crystal; space group; system; method; result
InTe; -; sheet, on the lattice of InSe; GGA-PBE; ionization potential 4.96 eV
HfCl4; P2/c; -; GGA-PBEsol; calculated smallest direct gap 3.846 eV